a-SiO2 surface with OH coverage of 4.1 nm⁻², etch step (*O)SiF3 + CH2F2(g) → *OCH2F + SiF4(g) (CH2F2 breaking the last Si-O back bond; once the site has reacted with 2 HF), Si site with initial Si-F bond lengths of 1.56, 1.57 and 1.57 Å and Si-O of 1.60 Å, cleavage of the 1.60 Å bond, 1.45 nm² surface cell by r2SCAN+rVV10 (remark: one patch of a glass that a learned potential made; one site of one small amorphous model; the surface is metastable, as it has a lower form; charges from the smooth valence density) => Bader charge on the reacting Si in the TS 3.30 e, Bader charge on the reacting O in the TS -1.55 e, Bader charge on the reacting C in the TS 0.78 e, Bader charge on the reacting F in the TS -0.82 e